Computed values

1. bimolecular gas-phase exchange SnCl4 + GeH4 → SnHCl3 + GeH3Cl: ωB97X-D3(BJ) length of the new tin–hydrogen bond in the first reaction product 1.69 angstrom, Mayer bond order of the first product's new tin–hydrogen bond 0.91, q_Hirshfeld(Sn) in product 1 0.55 e, new Ge–Cl bond length in the second product 2.15 angstrom, Ge-Cl Mayer BO (bond formed, product 2) 1.01, Hirshfeld charge on Ge in the second product 0.33 e